r²SCAN molecular dynamics run on Si3N4, recoiling Si atom, β-Si3N4 structure, bonded to 4 N, 182-atom cell at 0 K, kicked along [-0.54 0.06 0.49 -1], 34° from pointing at a bonded neighbour, on a line that passes 0.3 Å from the Si atom 3.0 Å ahead, one trajectory after a recoil of 97.2 eV finished: primary knock-on atom (PKA) kinetic energy Ek at a simulation time of 3.5 fs = 78.45 eV, primary knock-on atom (PKA) kinetic energy Ek at a simulation time of 4.89 fs = 68.90 eV, primary knock-on atom (PKA) kinetic energy Ek at a simulation time of 7.42 fs = 55.42 eV, primary knock-on atom (PKA) kinetic energy Ek at a simulation time of 10.86 fs = 27.94 eV, primary knock-on atom (PKA) kinetic energy Ek at a simulation time of 16.36 fs = 9.77 eV, primary knock-on atom (PKA) kinetic energy Ek at a simulation time of 24.74 fs = 6.18 eV
HSE06 (partly with r²SCAN force constants) + T-matrix and Boltzmann transport run on zinc oxide, N substituting for O (NO), charge +1, 2 unpaired electrons, no free-carrier scattering, averaged over directions (remark: the same calculation in r2SCAN missed its lab check on dopants that give free carriers; the defect's scattering is probably a little low; leaves out scattering by the defect's spin or reorientation; from a small supercell, whose images affect the defect strongly) finished: number density of defects degrading the 300 K lattice thermal conductivity by 10% = 5.2e+18 cm⁻³, number density of defects degrading the 300 K lattice thermal conductivity by 50% = 7.9e+19 cm⁻³
HSE06 run on α-alumina, vacancy–Ca defect pair (VO–CaAl), charge +2, spin 1/2, about C1 symmetry, nucleus: O with 4 Al at 1.86 to 2.00 Å, 2.61 Å from the atom with the most spin finished: p contribution to the site's PAW-sphere spin magnetisation = 0.024 electrons
optB88-vdW//rev-vdW-DF2 run on SiHCl₃* → SiHCl₂* + Cl* on TaSi₂(101̄2), Si-terminated, 7.9 CH₃ nm⁻² precoverage, 1.53 nm² cell (remark: the same calculation in rev-vdW-DF2 missed its lab check on clean surfaces' barriers; the layer has a lower arrangement that the search missed; the barrier may be too high, as the path starts above the reactants' lowest state; the surface itself rearranges; the layer rearranges into a higher form than its reference, and a lower one may exist; the barrier may be too low, as DFT didn't follow the whole path) finished: apparent activation energy relative to the gas-phase reactant = 1.32 eV